First-principles data

| compound | space group | functional | calculated bandgap [eV] |
|---|---|---|---|
| Li2Sr3Zn2P4 | P-3m1 | r2SCANh | 1.28 |